Calculated properties

crystal & symmetry & case & method & remark & result \\
\hline
Al3BC & Pnma & (011) surface & r²SCAN & - & ionisation energy 3.94 eV \\
Co$_4$MnNiYb$_3$ & No. 74 & - & r²SCAN & - & magnetic moment per atom 1.06 μ_B/atom \\
AgCu$_3$Mo$_2$Te$_8$ & No. 5 & - & r²SCAN & - & bulk elastic modulus 19 GPa \\
B20 GaPt & - & hydrogen interstitial & r²SCAN & - & E$_{bind}$ (single H interstitial) -1.06 eV; volume occupied by a single inserted H atom 4.3 Å3; ΔM$_{tot}$ of the cell on adding one H atom 0.00 Bohr magnetons \\
MgS$_4$Sb$_2$ & No. 62 & - & HSE06 & - & theoretical VBM–CBM gap 1.96 eV \\
CsPb30Se30Br & R-3 & - & HSEsol & - & magnetic moment per atom 0.00 μ_B/atom \\
Ba16GdSc15O40 & P1 & - & r²SCAN & - & crystal density 5.33 g/cm3; ΔE vs. competing phases 56 meV atom⁻¹; atomization energy per atom 6.31 eV/atom \\
Ra2Zr6N9 & P-3 & - & r²SCAN & - & formation energy per atom -1.61 eV/atom \\
Sr5Sn2P6 & Pbam & - & r²SCAN & - & crystal density 4.06 g/cm3; ΔE vs. competing phases 14 meV atom⁻¹; atomization energy per atom 3.78 eV/atom \\
Ca2ZnGaAsO3 & P4/nmm & - & r²SCAN & - & formation energy per atom -2.09 eV/atom \\
Ca$_3$CsIr & No. 14 & - & r²SCAN & with spin-orbit coupling & ΔE vs. competing phases 102 meV atom⁻¹ \\
WCoP & Pnma & (210) surface, no spin & r2SCAN+rVV10 & - & electron work function 4.70 eV \\
Hf3Ge & P42/n & - & r²SCAN & - & mean E$_{vac}$ for a set of vacancies 2.59 eV \\
NiCu3 & Pm-3m & (111) surface, no spin & r²SCAN & - & specific surface energy 1.73 J/m2 \\
NiCuBe2 & Fm-3m & - & r²SCAN & - & crystal density 6.38 g/cm3; ΔE vs. competing phases 25 meV atom⁻¹; atomization energy per atom 4.30 eV/atom; density of states at the Fermi energy 0.36 per eV per atom \\
HfO$_6$Ra$_2$Ti & No. 225 & - & HSE06 & - & theoretical lowest direct bandgap 3.92 eV; theoretical E$_g$^SOC 3.72 eV \\
C$_6$HfN$_6$Ru(100) slab & No. 225 & - & r²SCAN & - & ionisation energy 8.63 eV \\
O$_2$RuTi$_4$ & No. 139 & - & r²SCAN & - & formation energy per atom -1.85 eV/atom \\
B$_4$C$_4$Ta$_4$V$_3$ & No. 71 & - & GGA-PBEsol & - & V/N 9.8 Å³/atom \\
LiGa2Al3O8 & P4332 & - & r²SCAN & - & crystal density 4.58 g/cm3; ΔE vs. competing phases -31 meV atom⁻¹; atomization energy per atom 5.74 eV/atom \\
As$_4$Ga$_3$Tl & No. 121 & - & r2SCAN+rVV10 & - & crystal density 6.13 g/cm3; ΔE vs. competing phases 44 meV atom⁻¹; atomization energy per atom 3.25 eV/atom \\
In$_4$Ni$_3$ & No. 12 & - & r²SCAN & - & V/N 17.9 Å³/atom \\
V3AsN & Cmcm & - & r²SCAN & - & maximum on-site magnetic moment 0.93 Bohr magnetons; saturation magnetic polarisation J$_s$ 0.00 T; spin polarization ratio at the Fermi energy (absolute value) 0.00 %; ferromagnetic stabilization energy relative to the lowest competing magnetic order -15 meV per magnetic atom \\
wurtzite-derived cadmium tin nitride & - & - & r²SCAN & - & formation energy per atom 0.11 eV/atom \\
RbDy$_2$CuS$_4$ & Cmcm & - & r2SCAN+rVV10 & - & bulk elastic modulus 63 GPa \\
As$_8$O$_{35}$SrV$_{11}$ & No. 75 & - & r2SCAN+U & - & elastic shear modulus 24 GPa; Young's modulus E 57 GPa \\
bismuth tungstate & No. 12 & neutral oxygen vacancy defect, O-rich regime & r²SCAN & - & defect formation energy 3.80 eV \\
FeSi$_2$Ta(001) slab & No. 55 & - & r²SCAN & - & specific surface energy 2.00 J/m2 \\
Mg$_4$SSe$_3$ & No. 221 & - & G0W0 with spin-orbit coupling & - & theoretical VBM–CBM gap 3.63 eV \\
Ir$_8$NaO$_{48}$Sr$_{15}$Ta$_8$(010) slab & No. 1 & - & r²SCAN & - & specific surface energy 1.58 J/m2 \\
BeLiO$_4$V & No. 82 & - & PBE0 & - & magnetic moment per atom 0.00 μ_B/atom \\
Co$_2$Ni$_3$P$_3$ & No. 119 & - & r²SCAN & - & formation energy per atom -0.48 eV/atom \\